Al(C2H5)3 on η2-CuAl(001) with mixed Al/Cu termination (cell axes ordered b < c < a) by detailed balance with unit sticking on r²SCAN+rVV10//rev-vdW-DF2 (remark: the same calculation in rev-vdW-DF2 missed its lab check on binding energies; some starts fell apart, so it may be short-lived) -> log10 of the desorption rate constant in s⁻¹ (200 °C) 0.7, log10 of the desorption rate constant in s⁻¹ (300 °C) 3.8, log10 of the desorption rate constant in s⁻¹ (400 °C) 5.9
AlH2Cp adsorbed on Al/Cu-terminated θ-CuAl2(101) by detailed balance with unit sticking on RPBE//rev-vdW-DF2 (remark: the same calculation in rev-vdW-DF2 missed its lab check on binding energies) -> log10 of the desorption rate constant in s⁻¹ (200 °C) 12.1, log10 of the desorption rate constant in s⁻¹ (300 °C) 13.0, log10 of the desorption rate constant in s⁻¹ (400 °C) 13.6
cyclo[C(CCH2)CHCHCHCH] adsorbed on Co/Si-terminated CoSi2(110) by detailed balance with unit sticking on optB88-vdW//rev-vdW-DF2 (remark: the same calculation in rev-vdW-DF2 missed its lab check on binding energies) -> log10 of the desorption rate constant in s⁻¹ (200 °C) -9.5, log10 of the desorption rate constant in s⁻¹ (300 °C) -4.4, log10 of the desorption rate constant in s⁻¹ (400 °C) -0.8
CH3F on the Hf/N-terminated (100) surface of HfN by detailed balance with unit sticking on rev-vdW-DF2 (remark: this method missed its lab check on binding energies) -> log10 of the desorption rate constant in s⁻¹ (200 °C) 10.5, log10 of the desorption rate constant in s⁻¹ (300 °C) 11.2, log10 of the desorption rate constant in s⁻¹ (400 °C) 11.7
Ru(acac)2(CO)2 adsorbed on Ru(10-11), acac: acetylacetonate by detailed balance with unit sticking on optB88-vdW//rev-vdW-DF2 (remark: the same calculation in rev-vdW-DF2 missed its lab check on binding energies) -> log10 of the desorption rate constant in s⁻¹ (200 °C) -25.0, log10 of the desorption rate constant in s⁻¹ (300 °C) -16.7, log10 of the desorption rate constant in s⁻¹ (400 °C) -10.9
C(CO)CHCHCHCH ring adsorbed on Rh(100) by detailed balance with unit sticking on rev-vdW-DF2 (remark: this method missed its lab check on binding energies) -> log10 of the desorption rate constant in s⁻¹ (200 °C) -23.1, log10 of the desorption rate constant in s⁻¹ (300 °C) -15.8, log10 of the desorption rate constant in s⁻¹ (400 °C) -10.8
Al(N(CH3)2)3 surface species on the Al-terminated (10-11) facet of Ni2Al3 by detailed balance with unit sticking on optB88-vdW//rev-vdW-DF2 (remark: the same calculation in rev-vdW-DF2 missed its lab check on binding energies) -> log10 of the desorption rate constant in s⁻¹ (200 °C) -14.9, log10 of the desorption rate constant in s⁻¹ (300 °C) -9.0, log10 of the desorption rate constant in s⁻¹ (400 °C) -4.9
cyclo[CH2CH2CH2CH2CH2] adsorbed on Si/Ti-terminated Ti5Si3(0001) by detailed balance with unit sticking on r²SCAN+rVV10//rev-vdW-DF2 (remark: the same calculation in rev-vdW-DF2 missed its lab check on binding energies; run without spin, with rev-vdW-DF2's change with spin added; the program warned about an electronic state) -> log10 of the desorption rate constant in s⁻¹ (200 °C) 9.7, log10 of the desorption rate constant in s⁻¹ (300 °C) 11.0, log10 of the desorption rate constant in s⁻¹ (400 °C) 11.9
RuF3 on the Al/Ru-terminated (110) surface of RuAl by detailed balance with unit sticking on RPBE//rev-vdW-DF2 (remark: the same calculation in rev-vdW-DF2 missed its lab check on binding energies) -> log10 of the desorption rate constant in s⁻¹ (200 °C) -22.9, log10 of the desorption rate constant in s⁻¹ (300 °C) -15.6, log10 of the desorption rate constant in s⁻¹ (400 °C) -10.5
Al(CH2CHCH2)(CH3)2 adsorbed on Al-terminated NiAl(100) by detailed balance with unit sticking on RPBE//rev-vdW-DF2 (remark: the same calculation in rev-vdW-DF2 missed its lab check on binding energies) -> log10 of the desorption rate constant in s⁻¹ (200 °C) 4.8, log10 of the desorption rate constant in s⁻¹ (300 °C) 7.3, log10 of the desorption rate constant in s⁻¹ (400 °C) 9.1
Al-terminated D0₂₃-ZrAl3(110) with adsorbed Al(N(CH3)2)2Cl by detailed balance with unit sticking on r²SCAN+rVV10//rev-vdW-DF2 (remark: the same calculation in rev-vdW-DF2 missed its lab check on binding energies) -> log10 of the desorption rate constant in s⁻¹ (200 °C) -13.3, log10 of the desorption rate constant in s⁻¹ (300 °C) -7.5, log10 of the desorption rate constant in s⁻¹ (400 °C) -3.5
Al(N(CH3)2)2(Me-amd)(ads) on RhAl(110) (Al/Rh termination), Me-amd: N,N'-dimethylacetamidinate by detailed balance with unit sticking on rev-vdW-DF2 (remark: this method missed its lab check on binding energies) -> log10 of the desorption rate constant in s⁻¹ (300 °C) 1.1